First-principles data

Task: estimate the PBEsol result for Sc3InN4 (#65).
Answer: energy measured from that of the C2/m ordering with an unlike-pair fraction of 46% -5.136 meV atom⁻¹